PuOCl (P4/nmm), (100) surface, 3.9 Å film by r²SCAN (remark: doubtful: it includes the strain energy of another functional's geometry) => surface energy 0.43 J/m2
AgAuHf, (110) slab, approximately 8 Å thick by HSE => calculated band gap 0.00 eV
tetragonal Ag3Ti4 (110) surface (No. 139), 6.1-Å-thick slab by PET-OMat-S (machine-learned potential) => surface energy 1.59 J/m2
V3Se4 (P63/m) by GGA-PBEsol => density of states within about 0.4 eV of the Fermi level 0.626 states/eV per atom
tetragonal Zn2RuY (No. 139) by HSE12s => density of states within about 0.4 eV of the Fermi level 0.266 states/eV per atom
rhombohedral ordered Sn0.5Ge0.5Se0.25Te0.75 (No. 160), neutral Se vacancy, 32-atom host supercell, chemical potentials taken from the elemental phases by r²SCAN => formation energy 2.60 eV
trigonal Ca2BaO3 (No. 164) by r²SCAN => lattice constant a 3.553 Å, lattice constant c 8.852 Å, density 4.556 g/cm³, mean distance to the nearest neighbour 2.493 Å, mean distance from Ba to its 6 nearest neighbours 2.679 Å
tetragonal PdCo8S8 (No. 139), substitutional Ni on the Co site, 1/16 substitution by GGA-PBEsol => density of states within about 0.4 eV of the Fermi level 0.491 states/eV per atom
hexagonal NiPdCo2 (11-20) surface (No. 187), 5.1-Å-thick slab by GGA-PBEsol => surface energy 2.35 J/m2
monoclinic Ag8Ge (No. 12) by vdW-DF3-opt1 (remark: doubtful) => density of states within about 0.4 eV of the Fermi level 0.263 states/eV per atom
orthorhombic TlO4Cl (Pnma), (001) surface, 7.5 Å film by GGA-PBEsol => calculated smallest direct gap 4.970 eV
Cu4Ge (P4/nbm) by PET-OMAD-S (machine-learned potential) (remark: doubtful: it relaxed to a cell whose proportions differ from the given one's by over 8%) => volume 13.2 Å³/atom